DFT results

With transition-state theory on rev-vdW-DF2//r2SCAN+rVV10 (no better than guessing on published processes), we obtain for the initial uptake of triethylaluminium after the inhibitor (dimethylamino)trimethylsilane (100 Pa; a full layer wherever it stays) on bare W(110) vs. a-SiO2 (4.1 OH/nm²) (precursor at 10 Pa) (remark: this method missed its lab check on sticking probabilities; first steps on ideal surfaces, not a film's selectivity; one patch of a glass that a learned potential made; the limits are for a further step that takes 1 s or no time; the slab has a lower form; this approach missed its lab check on selectivity; uptake on SiO2 may be too high; uptake on W(110) is rough) a lower limit of log10 of the uptake rate on W(110) over that on SiO2 (250 °C) of 10.1 and a upper limit of log10 of the uptake rate on W(110) over that on SiO2 (250 °C) of 11.1.